Simulation summary

Q: What does mBJ give for AgYF4 in R-3m, No. 166?
A: The calculated energy gap is 5.1 eV.